Calculations on NaGaH4 (space group Cmcm) with r2SCAN yield an average H$_2$ desorption energy for complete release of 0.31 eV per molecule and a theoretical gravimetric H$_2$ release capacity of 4.17 %.